DFT results

formula	symmetry	method	calculated smallest direct gap [eV]	calculated band gap with SOC [eV]	mass per unit volume [g/cc]	energy relative to competing phases [meV atom⁻¹]
Ca2BiO6As	Cmc2_1	HSE	4.59	4.19	5.13	-26